First-principles data

crystal, method, effective mass of electrons [m_e]
CdI2-type HfSe2, r2SCAN+D3(BJ), 0.49